First-principles data

Ir(111), with a quarter layer of O in fcc hollows (2×2), surface Ir atom (bonded to 9 Ir, and to C of the adsorbate; 1.1 Å below the adsorbate-free surface's top heavy atom) beside intact adsorbed CF, coverage 0.98 per nm² by PBEsol ΔSCF on r²SCAN+rVV10 geometries (remark: its lab check passed, but had no case like this; at best metastable, as a reacted form is lower; a bond of the surface opens) => Ir 4f7/2 core-level binding energy relative to E_F (calibrated against one experimental peak) 60.59 eV, Ir 4f7/2 chemical shift referenced to the substrate's own Ir 4f7/2 line -0.21 eV